Calculated properties

potassium-substituted perovskite SrHfO3 with 1 O vacancy, 2 K for Sr per 8 formula units (lowest arrangement found, stress-free, space group Pm) was studied in r2SCAN+rVV10 (remark: not checked against measurements), where its oxygen character of the valence-band-edge states equals 0.98, its normalized projection of the CBM onto Hf atoms equals 0.62, its normalized projection of the CBM onto O atoms equals 0.23 and its normalized projection of the CBM onto Sr atoms equals 0.12.

Within transition-state theory on r2SCAN+rVV10, the etch step (*Si)2(*SiH)Si• + SF4(g) → (*Si)2(*SiH)SiF + SF3(g) (the dangling bond taking F from SF4) on dimerized Si(100)-(2×1) with one terminal Si-H bond per dimer atom (1.18 nm² cell) (remark: this method missed its lab check on barriers; semilocal DFT tends to lower or remove radicals' barriers) is found to have a log10 reaction rate (s⁻¹ per free site, from gas, 1 Torr, 25 °C) of 3.7, a log10 reaction rate (s⁻¹ per free site, from gas, 1 Torr, 250 °C) of 2.9, a log10 reaction rate (s⁻¹ per free site, from gas, 1 Torr, 600 °C) of 2.7, a log10 of the forward rate constant (s⁻¹) at 25 °C, starting from the adsorbed reactant of 5.3, a log10 of the forward rate constant (s⁻¹) at 250 °C, starting from the adsorbed reactant of 8.7 and a log10 of the forward rate constant (s⁻¹) at 600 °C, starting from the adsorbed reactant of 10.5.

Within PBEsol on r2SCAN geometries, a recoiling C atom in SiC (P63mc) (4H polytype, on one of the polytype's inequivalent sites, bonded to 4 Si, 192-atom cell at 0 K, kicked about 3° off [0001], 68° from pointing at a bonded neighbour, on a line that passes 0.2 Å from the Si atom 3.1 Å ahead, one trajectory after a recoil of 97.2 eV) (remark: not checked against measurements) is found to have a maximum potential energy along the trajectory relative to the perfect crystal of 68.94 eV.

the vapor-phase conversion of Ti(C2H5)2F2 and Zn(C2H5)2 into Ti(C2H5)3F and Zn(C2H5)F by exchange of ligands was studied in collision-limit rate theory on PBE0-D3(BJ)//ωB97X-D3(BJ) (remark: not checked against measurements; no saddle was found, and the real rate may be far lower), where its upper bound on log10 k_HPL at 100 °C (k in cm³/molecule/s) equals -24.4, its upper bound on log10 k_HPL at 200 °C (k in cm³/molecule/s) equals -21.2, its upper bound on log10 k_HPL at 300 °C (k in cm³/molecule/s) equals -19.1 and its upper bound on log10 k_HPL at 400 °C (k in cm³/molecule/s) equals -17.6.

Within DD-r2SCAN, a pair made of a silver dopant on a zinc site and a sodium dopant on a zinc site (Ag_Zn–Na_Zn) in wurtzite zinc oxide (P63mc, hexagonal) (in its lowest form at each charge) (remark: not checked against measurements) is found to have a (0/−) level relative to the valence band maximum of 1.06 eV, a d(E_T − E_V)/dp, 0/-1 level of -7 meV/GPa and a pressure coefficient of the (0/-1) transition level relative to the conduction band, as depth below the CBM of 23 meV/GPa.

Within DFT-HSE06, a pair made of substitutional aluminum and substitutional tin (Al_C–Sn_C) in cubic C (carbon) (Fd-3m, cubic) (in its lowest form at each charge) (remark: the pair may not be bound) is found to have a variation in defect formation energy with Fermi level at the top of the valence band, charge state -1, isotropic volume change of -1.5% of 1095 meV, a variation in defect formation energy with Fermi level at the top of the valence band, charge state -1, isotropic volume change of +1.5% of -1073 meV, a change in defect formation energy at -2% biaxial strain in the (001) plane, most favorable orientation, charge state -1, Fermi level at the VBM of 2127 meV, a change in defect formation energy at +2% biaxial strain in the (001) plane, most favorable orientation, charge state -1, Fermi level at the VBM of -2933 meV, an E_form(ε = -1%) − E_form(ε = 0), uniaxial σ ∥ [110], q = -1, E_F = E_V, lowest-energy orientation of 408 meV and an E_form(ε = +1%) − E_form(ε = 0), uniaxial σ ∥ [110], q = -1, E_F = E_V, lowest-energy orientation of -814 meV.

Within DFT-r2SCAN, a niobium dopant on an aluminum site (Nb_Al) in α-aluminum oxide (net spin 2 μB at charge 0 and 3 μB at charge -1) (remark: such barriers missed their lab check, and real ones can be far lower) is found to have an electron capture barrier E_b (classical, CCD, initial charge state q = 0) of 0.12 eV and a Marcus-theory energy barrier to electron capture, initial charge 0 of 0.11 eV.

Within r2SCAN ΔSCF on HSE06 geometries, a Si atom (bonded to 1 O at 1.65 Å and 3 Si at 2.33 to 2.38 Å; bonded to the added O; 0.8 Å into the Si from the interface) at interstitial O (charge 0; 0.7 Å into the Si from the interface) in a stack of SiO2 film on the Si(110) substrate (remark: atoms' shifts narrowly missed their lab check; one small model of the interface; the frozen core made Si's shifts 12% too large in test molecules) is found to have a silicon 2p core-electron binding energy relative to its average inside the Si with the defect absent of 0.57 eV.

Dissolved Ge in TiB2 (P6/mmm) (rich limits set by the pure elements or spontaneous vacancies, ignoring other compounds) was studied in RPBE on r2SCAN geometries (remark: not checked against measurements; may not be converged with the cell's size; this route is in doubt), where its equilibrium activation energy for diffusion by the interstitial mechanism, relative to its most stable site (Ti-rich limit) equals 10.12 eV and its equilibrium activation energy for diffusion by the interstitial mechanism, relative to its most stable site (B-rich limit) equals 9.20 eV.

Within DFT-r2SCAN, an O atom (bonded to 2 Ga and 2 Zn; 3.63 Å from the defect) at interstitial H (charge +1; as a hydroxyl; nearest metals Ga at 2.5 Å, Ga at 2.5 Å, Ga at 3.3 Å, Zn at 3.4 Å and Ga at 3.5 Å) in amorphous mixed oxide of indium, gallium and zinc in the atomic proportions 1:3:2 (remark: such values missed their lab check; a learned potential made the glass) is found to have a ¹⁷O QCC (C_Q) of 2.90 MHz and a quadrupolar asymmetry parameter η_Q of 0.74.

The etch step (*N)2(*NH)SiF + HCl(g) → (*N)(*NH)SiClF + *NH (HCl breaking the Si-N back bond (to *N)) on β-Si3N4(0001) with 6.0 OH and 6.0 NH per nm² (1.50 nm² cell) was studied in HSE06-D3(BJ)//r2SCAN+rVV10 with a CCSD(T) cluster correction (remark: not checked against measurements; the surface is metastable, as it has a lower form), where its E_ads = E(surface + reactant) − E(surface) − E(reactant) equals -0.35 eV.

Within DFT-r2SCAN, an O atom (bonded to 1 In and 2 Ga; to 1 In and 3 Ga without the defect; 2.86 Å from the defect) at an O vacancy holding one H (charge +1; as H on metal; the missing O was bonded to 1 In, 1 Ga and 1 Zn; nearest metals Ga at 1.9 Å, In at 2.2 Å, Zn at 2.2 Å, Ga at 3.4 Å and Ga at 3.6 Å) in amorphous mixed oxide of indium, gallium and zinc in the atomic proportions 1:4:1 (remark: not checked against measurements; a learned potential made the glass; without the cell's charged background, about 0.2 eV higher per unit of positive charge; with the core hole its sign may differ) is found to have an O 1s binding energy shift without final-state effects, relative to the O average in the defect-free film of 0.50 eV and an initial-state oxygen 1s core-electron binding energy minus that of the same atom without the defect of 0.31 eV.

P randomly substituted for Al in cubic Al3Sc (scandium trialuminide) (Pm-3m, cubic) (12.0 per 100 lattice sites, or 16% of the Al sites, atoms at rest, averaged over directions) was studied in PBEsol + Kubo-Greenwood, where its residual electrical resistivity equals 80.6 micro-ohm cm and its residual resistivity per unit defect concentration equals 6.7 μΩ cm per % of sites.

Within r2SCAN with semicore states, an O atom (bonded to 2 Ga at 1.80 to 1.82 Å) in amorphous In-Ga oxide (In:Ga = 1:5) (defect-free, quenched sample 5) (remark: such values missed their lab check; a learned potential made the glass) is found to have a ¹⁷O QCC (C_Q) of -4.99 MHz.

A manganese dopant on a zirconium site (Mn_Zr) in monoclinic zirconium dioxide (charge +1, spin 2, about C1 symmetry, nucleus: Mn with 6 O at 1.83 to 2.05 Å, part of the defect and with the most spin) was studied in DD-PBE0 on HSE06 geometries, where its integrated spin magnetization in the atom's Voronoi volume equals 2.944 electrons.

Within DFT-r2SCAN, a pair made of a nitrogen dopant on a sulfur site and a nitrogen dopant on a sulfur site (N_S–N_S) in molybdenite (molybdenum disulphide) (P63/mmc, hexagonal) (2H polytype, at the measured lattice, charge 0, D3h symmetry, local vibrational mode: the 3rd highest of 4, 2-fold degenerate) (remark: the structure may be metastable in r2SCAN) is found to have an ω_harm of 654 cm^-1, a harmonic mode frequency computed with fewer finite displacements for comparison across exchange-correlation functionals of 656 cm^-1 and a harmonic LVM frequency (defect nitrogen pair as ¹⁵N¹⁵N instead of ¹⁴N¹⁴N) of 632 cm^-1.

Within rev-vdW-DF2, the reaction Ir(EtCp)* → Ir(cyclo[C(CH2CH2)CHCHCHCH])* + H* on Ir(100) is found to have a length of the breaking C-H bond in the transition state of 1.50 Å, an absolute value of the transition-state imaginary frequency, frozen slab of 740 cm^-1, a Bader charge on the adsorbate in the transition state (net) of 0.24 e and a zero-point energy contribution to the forward activation barrier of -0.17 eV.

Within PBEsol ΔSCF on r2SCAN+rVV10 geometries, a surface N atom (bonded to 4 Ta, and to Si of the adsorbate; 0.4 Å above the adsorbate-free surface's top heavy atom) beside reacted SiMe3(OMe) (split into C3H9Si (on N) and CH3O (on Ta)) on distorted, bare (100) slab of cubic TaN (coverage 0.65 per nm²) (remark: its lab check passed, but had no case like this; the thin slab distorts; the surface is metastable, as it has a lower form; the slab is probably too thin, so it may be 0.4 eV off; other products may be lower) is found to have a N 1s binding energy (referenced to the Fermi level, calibrated to one measured line) of 398.20 eV and a XPS chemical shift of N 1s from the substrate component of -0.44 eV.

Within RPBE//rev-vdW-DF2, the elementary step SiClF3* → SiClF2* + F* on the Si-terminated (210) surface of HfSi (cell with b < c < a) (remark: DFT didn't follow the whole path) is found to have an apparent activation energy relative to the gas-phase reactant of 0.54 eV.

the gas-phase dissociative electron attachment e⁻ + Ni(OH)(dmap) → Ni(dmap) + OH⁻ (dmap: 1-dimethylamino-2-propoxo) was studied in PBE0-D3(BJ)//ωB97X-D3(BJ) (remark: not checked against measurements), where its thermodynamic threshold energy at 0 K equals 2.56 eV.

Within binary-encounter-Bethe (BEB) theory on G0W0 levels//ωB97X-D3(BJ), gaseous CH3I (name: iodomethane) (remark: not checked against measurements) is found to have an electron-impact ionisation rate coefficient for Maxwellian electrons at kT = 2 eV of 4.4e-16 m³/s, an electron-impact ionisation rate coefficient for Maxwellian electrons at kT = 3 eV of 3.1e-15 m³/s, an electron-impact ionisation rate coefficient for Maxwellian electrons at kT = 5 eV of 1.7e-14 m³/s and an electron-impact ionisation rate coefficient for Maxwellian electrons at kT = 10 eV of 7.5e-14 m³/s.

One He atom in LaAlO3 in non-crystalline form (at one cell's bottleneck, in a ring of 3 Al, 1 La and 4 O atoms, centred 2.04 Å from the nearest atom of the undisturbed glass, closest contact He to O 2.20 Å) was studied in rev-vdW-DF2 on r2SCAN+rVV10 geometries (remark: not checked against measurements; a learned potential made the glass; a lower site may be missing), where its E_TS − E_min for diffusion (TS: highest point of the easiest path through the glass, min: lowest-energy site) equals 0.88 eV.

Within rev-vdW-DF2, a bilayer of H-MoSeTe (Se-Mo-Te from the bottom) in AbA CaC stacking (sites lettered from the bottom, anions in capitals) (remark: not checked against measurements; sensitive to the choice of valence shells) is found to have a ΔE relative to AbA BcB stacking of 9.30 meV per unit cell and an interlayer distance between facing atomic planes of 3.313 Å.

Within DFT-r2SCAN, an In atom (bonded to 5 O; to 4 O without the defect; 2.84 Å from the defect) at interstitial H (charge +1; as a hydroxyl; nearest metals Ga at 2.5 Å, In at 2.6 Å, In at 2.8 Å, In at 2.8 Å and In at 3.1 Å) in amorphous mixed oxide of indium, gallium and zinc in the atomic proportions 2:3:1 (remark: not checked against measurements; a learned potential made the glass; without the cell's charged background, about 0.2 eV higher per unit of positive charge; with the core hole its sign may differ) is found to have an In 1s binding energy shift without final-state effects, relative to the In average in the defect-free film of -0.11 eV and an initial-state indium 1s core-electron binding energy minus that of the same atom without the defect of -0.20 eV.